At the SevenNet-0+D3(BJ) (machine-learned potential) level, cubic Ba$_{2}$BiTaO$_{6}$ shows a formation energy of -2.7 eV atom⁻¹.